First-principles data

We ran vdW-DF2 on a 2D slab of VSn2PtS8 [P2] (1 ML) and found that its magnetic moment is 0.08 Bohr magnetons per atom.

When Si(Ge)⁰ in GeSiO4 [C2221] (cell size N_atoms = 24) is calculated with PBEsol, the average nearest-neighbor outward relaxation at the defect site is -0.121 angstrom and the largest host-atom relaxation distance is 0.140 angstrom.

When SnGeSi4O12 [C2] is calculated with MACE-MPA-0 (machine-learned potential), the average volume per atom is 14.3 A^3/atom.

We ran PBE on V(Te)⁰ in PtSeTe [P3m1] (27-atom supercell, elemental reference states) (remark: doubtful: it includes the strain energy of another functional's geometry) and found that its ΔEf is 1.75 eV.

When AlIn2Ga3Sb6 [P31m] is calculated with PBEsol, the maximum phonon frequency at Γ (simulation cell) is 306.8 cm^-1 and the enthalpy of mixing ΔH_mix from the P3m1 end members InGaSb2 and AlGaSb2 is -2.952 meV atom⁻¹.

We ran SevenNet-0 (machine-learned potential) on CsRbBi2F8 [P2/m] and found that its average volume per atom is 19.6 A^3/atom.

We ran PBEsol on N substituting for O (next to 1 Co, 1 Pt and 2 Zn) in Pt2ZnCoO4 [P2/m] (1 in 16) and found that its lattice parameter a is 5.034 angstrom, its lattice parameter b is 2.821 angstrom, its lattice constant c is 6.235 angstrom, its ⟨dNN⟩ (dopant site, 4-fold coordination) is 1.930 angstrom and its relative variation of the volume per atom is 0.010 %.

We ran HSEsol on a 2D slab of ScSbSTe2 [Cm] (1 ML) and found that its theoretical band gap is 0.79 eV.

We ran r2SCAN on Ga3Al2AsSb4 [Imm2] and found that its average volume per atom is 27.8 A^3/atom.

We ran vdW-DF-cx on a (11-20)-cut slab of HfSiC2 (~10 Å thick, indexed on the ordered crystal's axes, outermost Hf replaced by Ti) and found that its theoretical minimum direct band gap is 0.779 eV.

When LaSc7 [P-6m2] is calculated with PBEsol, the polycrystalline shear wave velocity is 2.700 km/s and the Debye characteristic temperature from elastic data is 306.4 K.

When a 2D slab of ZnPS3 [C2/m] (3L) is calculated with HSE06@PBE, the theoretical minimum direct band gap is 3.505 eV.

When the (010) surface of Cd3SeTe2 [Imm2] (6.9 Å film) is calculated with PBE, the mean nearest-neighbour (NN) spacing is 2.718 angstrom, the film thickness measured between the outermost atomic centers is 4.935 angstrom and the minimum distance between any two atoms is 2.654 angstrom.

When S(Te)⁰ (site 2 of 3) in Hg2Zn2STe3 [Pm] (cell size N_atoms = 32) is calculated with PBEsol, the theoretical energy gap between occupied and unoccupied states is 0.000 eV.

We ran PBE on a neutral Si vacancy (next to 3 Mo, 5 Si and 2 W) in W2MoSi6 [Fmmm] (27-atom cell) and found that its average nearest-neighbor outward relaxation at the defect site is -0.002 angstrom and its largest host-atom relaxation distance is 0.125 angstrom.

We ran RPBE on a 2D slab of HfVO4 and found that its max. atomic spin moment ms is 1.025 μB.

When a (100)-cut slab of PdNiInSb (~7 Å thick, indexed on the ordered crystal's axes, outermost In replaced by Sn) is calculated with optB86b-vdW, the vacuum work function is 4.57 eV.

When Te(I) (site 1 of 3) in Ag4BrI3 [P3m1] (1-in-12 replacement) is calculated with r2SCAN (remark: doubtful: the moment doesn't fit the electron count, so bands are partly filled on this k-mesh), the total magnetization of the cell is 0.558 μB and the max. atomic spin moment ms is 0.111 μB.

When In6As2Sb3P [Cm] is calculated with PET-OMat-S (machine-learned potential) (remark: doubtful: the cell and its end members may not have kept one structure), the enthalpy of mixing ΔH_mix from the Cmc21 end members In3AsSb2 and In3AsP2 is 14.41 meV atom⁻¹.

We ran PBE+D3(BJ) on Re(Mo) in WMoS4 [P-3m1] (1-in-8 replacement) and found that its lattice parameter a is 3.150 angstrom, its lattice constant c is 24.18 angstrom, its ⟨dNN⟩ (dopant site, 6-fold coordination) is 2.391 angstrom and its relative variation of the volume per atom is -0.341 %.

We ran r2SCAN on Bi(Si) in stishovite (SiO2) (1-in-8 replacement) (remark: doubtful) and found that its substitution energy is 10.18 eV.

We ran PBE on Pb3SSeTe [Imm2] and found that its ΔEf is -0.47 eV/atom.

We ran rev-vdW-DF2 on Cl(Se) (next to 3 W) in WTaSe2Te2 [P3m1] (1-in-8 replacement) and found that its near-Fermi-level density of states (DOS, window half-width ≈ 0.4 eV) is 0.492 states/eV per atom.

When the (001) face of C2/c clinoferrosilite (FeSiO3) (thickness t = 7.5 Å) is calculated with PBE, the magnetic moment is 0.80 Bohr magnetons per atom.